Task: estimate the r2SCAN result for Ag₄SnSb [P4/mmm, no. 123].
Answer: V/N 20.4 Å³ per atom

Q: What does PET-MAD-S 1.6 (machine-learned potential) give for AgAu₅Zn₂ [I4/mmm, no. 139]?
A: The V/N is 16.8 Å³ per atom.